PET-OMat-S (machine-learned potential) gives a Ta atom occupying a Nb lattice site in Cs2F5NbORb (#107) (on 1 of 4 sublattice sites) a substitution energy of -0.29 eV.
HSE06 predicts that a Lu atom occupying an Y lattice site in MgP3Rh4Y2 (#21) (on 1 of 6 sublattice sites) has a substitution energy of 0.25 eV.